Computed values

| crystal | symmetry | system | method | result |
|---|---|---|---|---|
| wurtzite GaN | P63mc | Be on Ga's site next to Be on Ga's site, charge -1, spin 1/2, about Cs symmetry | hybrid DFT (HSE06) | net spin magnetization summed over all Be sites 0.01 electrons; net spin magnetization summed over all Ga sites 0.00 electrons; net spin magnetization summed over all N sites 1.00 electrons |
| β-gallium(III) oxide | - | pair made of Be at the Ga position and Ti at the Ga position, defect charge +1, electron spin 1/2, sites Ga (CN 4, ⟨Ga–O⟩ = 1.84 Å) and Ga (CN 6, ⟨Ga–O⟩ = 2.00 Å), point symmetry close to Cs | PBEsol on HSE06 geometries | net spin magnetization summed over all Be sites -0.01 electrons; net spin magnetization summed over all Ga sites -0.01 electrons; net spin magnetization summed over all O sites 1.02 electrons; net spin magnetization summed over all Ti sites 0.00 electrons |